crystal  space group  system  functional  workfunction [eV]
(1 1 1) YSn3 surface  #221  8.0 Å thick  GGA-PBEsol  4.03